{"compound": "manganese monofluoride", "space_group": "Cmcm, no. 63", "method": "r2SCAN+U", "volume per atom [Å³ per atom]": 15.5}